Computed values

Within r2SCAN, the Hf-Nb-Mn compound HfNbMn (I4mm) is found to have an unscreened Drude plasma frequency ħω_p of 4.98 eV, a minimum Drude plasma frequency over polarization directions of 3.96 eV, a lowest plasmon excitation energy of 10.28 eV, an absorptance averaged over the solar spectrum in the opaque limit of 40 %, a visible light transmission (VLT) through a 10 nm film of 13 % and a spectral extent of optical hyperbolicity of 0.00 eV.
the zirconium platinum phosphide Zr₃PtP (Cmcm) was studied in r2SCAN, where its unscreened Drude plasma frequency ħω_p equals 2.97 eV, its minimum Drude plasma frequency over polarization directions equals 2.14 eV, its lowest plasmon excitation energy equals 16.66 eV, its −ε1/ε2 at 633 nm equals 0.26, its absorptance averaged over the solar spectrum in the opaque limit equals 43 % and its visible light transmission (VLT) through a 10 nm film equals 29 %.
Within r2SCAN, the Pt-Au compound Pt₅Au (P4/mmm) is found to have an unscreened Drude plasma frequency ħω_p of 6.56 eV, a minimum Drude plasma frequency over polarization directions of 5.89 eV, a −ε1/ε2 at 633 nm of 0.95, an absorptance averaged over the solar spectrum in the opaque limit of 22 %, a visible light transmission (VLT) through a 10 nm film of 20 % and a spectral extent of optical hyperbolicity of 0.00 eV.
Y₆BiSb₂Te₃ (C2/m) was studied in r²SCAN+rVV10, where its unscreened Drude plasma frequency ħω_p equals 4.14 eV, its minimum Drude plasma frequency over polarization directions equals 3.82 eV, its lowest plasmon excitation energy equals 1.32 eV, its transparency bandwidth above the plasmon resonance equals 0.00 eV, its absorptance averaged over the solar spectrum in the opaque limit equals 58 % and its visible light transmission (VLT) through a 10 nm film equals 51 %.
Ag₃GeO₄ (P4̄3n) was studied in r2SCAN, where its unscreened Drude plasma frequency ħω_p equals 0.95 eV, its lowest plasmon excitation energy equals 1.01 eV, its transparency bandwidth above the plasmon resonance equals 0.41 eV, its absorptance averaged over the solar spectrum in the opaque limit equals 79 %, its visible light transmission (VLT) through a 10 nm film equals 80 % and its interband ε2 averaged over 800–2500 nm equals 2.6.
NbCoRu (P63/mmc) was studied in r2SCAN, where its unscreened Drude plasma frequency ħω_p equals 4.24 eV, its minimum Drude plasma frequency over polarization directions equals 4.02 eV, its lowest plasmon excitation energy equals 10.09 eV, its absorptance averaged over the solar spectrum in the opaque limit equals 39 %, its visible light transmission (VLT) through a 10 nm film equals 10 % and its spectral extent of optical hyperbolicity equals 0.00 eV.
the Hf-Nb-Au compound Hf₂Nb₂Au (I4/mmm) was studied in r2SCAN, where its unscreened Drude plasma frequency ħω_p equals 4.67 eV, its minimum Drude plasma frequency over polarization directions equals 3.71 eV, its lowest plasmon excitation energy equals 12.87 eV, its absorptance averaged over the solar spectrum in the opaque limit equals 38 %, its visible light transmission (VLT) through a 10 nm film equals 19 % and its spectral extent of optical hyperbolicity equals 0.00 eV.
Ca4Sb3 (I-43d) was studied in r²SCAN+rVV10, where its unscreened Drude plasma frequency ħω_p equals 1.92 eV, its lowest plasmon excitation energy equals 13.16 eV, its absorptance averaged over the solar spectrum in the opaque limit equals 67 %, its visible light transmission (VLT) through a 10 nm film equals 54 % and its interband ε2 averaged over 800–2500 nm equals 11.
Within r2SCAN, the Mg-Rh-Al compound MgRh₂Al₃ (Cmcm) is found to have an unscreened Drude plasma frequency ħω_p of 6.18 eV, a minimum Drude plasma frequency over polarization directions of 5.28 eV, a lowest plasmon excitation energy of 16.75 eV, a −ε1/ε2 at 633 nm of 0.69, an absorptance averaged over the solar spectrum in the opaque limit of 38 % and a visible light transmission (VLT) through a 10 nm film of 56 %.
Within r2SCAN, the La-Zn-Sn compound LaZnSn (P6₃/mmc) is found to have an unscreened Drude plasma frequency ħω_p of 3.36 eV, a minimum Drude plasma frequency over polarization directions of 2.79 eV, a lowest plasmon excitation energy of 12.77 eV, an absorptance averaged over the solar spectrum in the opaque limit of 52 %, a visible light transmission (VLT) through a 10 nm film of 35 % and a spectral extent of optical hyperbolicity of 0.00 eV.
the Eu-Gd-Mg compound EuGdMg₂ (P4/mmm) was studied in r2SCAN, where its unscreened Drude plasma frequency ħω_p equals 2.34 eV, its lowest plasmon excitation energy equals 10.49 eV, its −ε1/ε2 at 633 nm equals 0.06, its absorptance averaged over the solar spectrum in the opaque limit equals 47 %, its visible light transmission (VLT) through a 10 nm film equals 35 % and its interband ε2 averaged over 800–2500 nm equals 27.
VMnRu (I4mm) was studied in r2SCAN, where its unscreened Drude plasma frequency ħω_p equals 3.18 eV, its minimum Drude plasma frequency over polarization directions equals 2.28 eV, its lowest plasmon excitation energy equals 11.70 eV, its absorptance averaged over the solar spectrum in the opaque limit equals 40 %, its visible light transmission (VLT) through a 10 nm film equals 12 % and its spectral extent of optical hyperbolicity equals 0.00 eV.